First-principles data

We ran HSE06 on Cl substituting for N in Zr4AlN2 in Cmcm (1 in 8) and found that its average DOS within approximately ±0.4 eV of the Fermi level is 0.357 states/eV per atom.